Simulation summary

Task: estimate the DFT (r2SCAN) result for a N_S center in Sc4S (No. 166) (1 of 7 replaced).
Answer: DOS within ~0.4 eV of EF 1.243 states/eV per atom